DFT results

AuSnSb (space group P213), +1% biaxial strain in the (001) plane / DFT-PBEsol / density of states within about 0.4 eV of the Fermi level: 0.426 states/eV per atom / energy relative to the unstrained cell: 2.281 meV/atom / mean in-plane stress, positive in tension: 1.448 GPa
Ca2PtAu intermetallic (space group Amm2), uniaxial strain ∥ [100]: -1.2% / CHGNet 0.3.0 (machine-learned potential) / lowest optical phonon at the zone centre (negative if imaginary): 41.94 cm⁻¹